vdW-DF run on In2Ca (11-20) surface (P63/mmc), slab thickness = 4.9 Å (remark: doubtful: it includes the strain energy of another functional's geometry) finished: surface energy per unit area = 0.70 J m-2
DFT-r2SCAN run on NaSO2 (P2/c), (001) surface, 8.6 Å film (remark: doubtful: it includes the strain energy of another functional's geometry) finished: surface energy per unit area = 0.52 J m-2
r2SCAN+SOC run on AuSr2N (11-20) surface (R-3m), slab thickness = 7.6 Å (remark: doubtful: it includes the strain energy of another functional's geometry) finished: surface energy per unit area = 0.74 J m-2
DFT-r2SCAN run on ScYLa2O6 (010) surface (P21/c), slab thickness = 8.9 Å finished: surface energy per unit area = 1.16 J m-2
DFT-PBEsol run on ZnCa2O3 (010) surface (Immm), slab thickness = 14.0 Å finished: surface energy per unit area = 0.62 J m-2
OFR2 run on AlZnMg3 (100) surface (C2/m), slab thickness = 10.4 Å (remark: doubtful: it includes the strain energy of another functional's geometry) finished: surface energy per unit area = 0.69 J m-2
DFT-r2SCAN run on Lu5Ir2 (C2/c), (001) surface, 3.5 Å film finished: surface energy per unit area = 1.29 J m-2
DFT-r2SCAN run on ZnMg3Ca (010) surface (P21/m), slab thickness = 4.3 Å finished: surface energy per unit area = 0.77 J m-2
DFT-HSE06 run on CsRbBr2F2 (I4mm), (100) surface, 10.4 Å film finished: surface energy per unit area = 0.18 J m-2
r2SCAN+SOC run on Ga2CuAsSe2 (010) surface (Cmc21), slab thickness = 6.8 Å (remark: doubtful: it includes the strain energy of another functional's geometry) finished: surface energy per unit area = 0.30 J m-2
DFT (LDA) run on InCdAgS3 (010) surface (Cm), slab thickness = 6.1 Å (remark: doubtful: it includes the strain energy of another functional's geometry) finished: surface energy per unit area = 0.59 J m-2
PET-OMat-S (machine-learned potential) run on NiSiO3 (C2/c), (001) surface, 7.3 Å film (remark: doubtful: the cells may differ in a second way, such as a distortion that only some of them made, so their differences needn't come from the stated change) finished: surface energy per unit area = 1.24 J m-2